Calculated properties

Task: estimate the DFT (r2SCAN) result for a near-interface O vacancy with incorporated NH in model 2 of the a-SiO$_2$/a-InGaZnO$_4$ stack (at a depth of 0.5 Å in amorphous InGaZnO$_4$ from interface 2) (remark: one site in one model; the passivant doesn't stay bonded at the defect; not checked against measurements).
Answer: BE relative to a free NH radical (positive = bound), charge state +1 initial and final 5.00 eV

Task: estimate the DFT (r2SCAN) result for an O vacancy with added NH near the interface of amorphous Al2O3 on amorphous InGaZnO4 (5.1 Å into the amorphous Al2O3 from interface 1) (remark: one site in one model; the passivant doesn't stay bonded at the defect; not checked against measurements).
Answer: BE relative to a free NH radical (positive = bound), charge state +1 initial and final 4.22 eV

Task: estimate the HISS result for an O vacancy with added NH near the interface of amorphous HfO2 on amorphous In2O3 (0.0 Å into the amorphous HfO2 from interface 1) (remark: one site in one model; a lower structure may be missing; the passivant doesn't stay bonded at the defect; its depth differs with its charge; not checked against measurements).
Answer: BE relative to a free NH radical (positive = bound), charge state +2 initial and final 1.79 eV